Computed values

Co6SiGe (Fm-3m) by DFT (r2SCAN) (remark: doubtful: the cells may be in different spin or electronic states, so their differences needn't come from the stated change) → Co₃Ge–Co₃Si mixing energy (Pm-3m endmembers as reference) -11.06 meV per atom